Simulation summary

Calculations on a 2D sheet of TiCr3Te8 (R-3m, no. 166) (1-layer-thick film) with DFT (LDA) yield a density of states within about 0.2 eV of the Fermi level of 0.518 states/eV per atom, a spin polarisation near the Fermi level of 54.74 % and a largest spin moment on one atom of 2.679 μB. With DFT (r2SCAN), we obtain for a (11-20)-oriented ordered Nb2BSn0.5Ge0.5 surface (P-6m2, no. 187) (slab thickness = 4.9 Å) (remark: doubtful) a density of states within about 0.2 eV of the Fermi level of 0.519 states/eV per atom. With GAM, we obtain for the (10-10) surface of UAu2 (P6/mmm) (8.3 Å film) (remark: not the ground state) a density of states within about 0.2 eV of the Fermi level of 1.631 states/eV per atom, a spin polarisation near the Fermi level of 75.46 % and a largest spin moment on one atom of 3.265 μB. Calculations on the (0001) surface of Ir4Co (R-3m) (10.8 Å film) with DFT (PBEsol) yield a density of states within about 0.2 eV of the Fermi level of 1.247 states/eV per atom, a spin polarisation near the Fermi level of -10.78 % and a largest spin moment on one atom of 1.496 μB. Calculations on a (100)-oriented MgCu5 surface (C2/m, no. 12) (slab thickness = 11.6 Å) with DFT (PBEsol) yield a density of states within about 0.2 eV of the Fermi level of 0.356 states/eV per atom. With DFT (r2SCAN), we obtain for a (100)-oriented Zr3FeCu surface (C2/m, no. 12) (slab thickness = 3.9 Å) a density of states within about 0.2 eV of the Fermi level of 1.093 states/eV per atom. Calculations on a (110)-oriented L21 TiFe2Ga surface (slab thickness = 6.1 Å) with DFT (LDA) yield a density of states within about 0.2 eV of the Fermi level of 1.094 states/eV per atom and a largest spin moment on one atom of 1.136 μB. With r²SCAN+D3(BJ), we obtain for a 2D sheet of VSn3S3Se5 (Pm, no. 6) (1-layer-thick film) a density of states within about 0.2 eV of the Fermi level of 0.195 states/eV per atom, a spin polarisation near the Fermi level of 82.42 % and a largest spin moment on one atom of 1.254 μB. With DFT (r2SCAN), we obtain for the (001) surface of Ta2Pd (P4/nmm) (9.3 Å film) a density of states within about 0.2 eV of the Fermi level of 1.074 states/eV per atom. Calculations on a (100)-oriented HfNb2Ga2 surface (P4/mbm, no. 127) (slab thickness = 7.0 Å) with hybrid DFT (HSE06) yield a density of states within about 0.2 eV of the Fermi level of 0.856 states/eV per atom. Calculations on the (11-20) surface of BaNi3 (R-3m) (10.2 Å film) with HISS (remark: doubtful: the cells may be in different spin or electronic states, so their differences needn't come from the stated change) yield a density of states within about 0.2 eV of the Fermi level of 0.474 states/eV per atom. With HISS, we obtain for Y4AgZn (P4/mmm) a density of states within about 0.2 eV of the Fermi level of 0.698 states/eV per atom.